Calculated properties

Crystal & System & Theory & Remark & σ_ion (total, electron impact, 100 eV) [Å²] & σ_ion (total, electron impact, 200 eV) [Å²] & σ_ion (total, electron impact, 500 eV) [Å²] & σ_ion (total, electron impact, 1000 eV) [Å²] \\
\hline
gaseous YHCl2 & name: dichlorohydridoyttrium & binary-encounter-Bethe (BEB) theory on G0W0 levels//ωB97X-D3(BJ) & not checked against measurements & 11.4 & 8.71 & 4.95 & 2.96 \\
gaseous FeO(OH) & name: hydroxooxoiron & binary-encounter-Bethe (BEB) theory on G0W0 levels//ωB97X-D3(BJ) & not checked against measurements; a ground state's spin is unsure & 7.41 & 6.59 & 4.31 & 2.74 \\
gaseous SnCl4(thf) & name: tetrachloro(tetrahydrofuran)tin & binary-encounter-Bethe (BEB) theory on G0W0 levels//ωB97X-D3(BJ) & not checked against measurements & 28.2 & 22.0 & 12.7 & 7.64 \\
gaseous SiF(OSiH3) & name: fluoro(siloxo)silicon & binary-encounter-Bethe (BEB) theory on G0W0 levels//ωB97X-D3(BJ) & not checked against measurements & 9.32 & 7.57 & 4.54 & 2.77 \\
gaseous WCl4(OiPr)2 & name: tetrachlorodiisopropoxotungsten & binary-encounter-Bethe (BEB) theory on Hartree-Fock orbitals with an ωB97M-V threshold & not checked against measurements & 32.8 & 26.4 & 15.6 & 9.47 \\
gaseous SeO2Cl & name: chlorodioxoselenium & binary-encounter-Bethe (BEB) theory on G0W0 levels//ωB97X-D3(BJ) & not checked against measurements & 9.39 & 7.71 & 4.64 & 2.84 \\
gaseous ScOBr & name: bromooxoscandium & binary-encounter-Bethe (BEB) theory on G0W0 levels//ωB97X-D3(BJ) & not checked against measurements & 9.88 & 7.79 & 4.57 & 2.77 \\